First-principles data

At the r2SCAN level, Ti2Mg3O7 (P-1, triclinic) shows a net magnetic moment of 0.00 μB per atom.